[RPBE on rescaled r2SCAN geometries] one additional S atom incorporated in an amorphous MoN matrix, average over simulation cells, zero-point energy not included (remark: not checked against measurements; an unconverged hop may be higher; leaves out a cell with no converged saddle; for H in metallic glasses such barriers are mostly above the measured ones; a learned potential made the glass): activation energy of permeation (per atom, from triplet S2 gas) = 2.79 eV